DFT results

We ran PBEsol ΔSCF on r2SCAN+rVV10 geometries on a surface N atom (bonded to 2 H and 2 Si; donating an H bond to F, donating 2 H bonds to O; 1.3 Å below the adsorbate-free surface's top heavy atom) beside intact adsorbed MoF6 on β-Si3N4(0001) (6.0 OH/nm², 6.0 NH/nm²) (adsorbate coverage of 0.67 per nm²) (remark: its lab check passed, but had no case like this; the surface is metastable, as it has a lower form; a bond of the surface opens) and found that its binding energy Eb of the nitrogen 1s level with respect to the vacuum level of the surface without adsorbates (calibrated to one measured line) is 405.60 eV and its ΔBE(N 1s) vs. the substrate peak is 2.68 eV.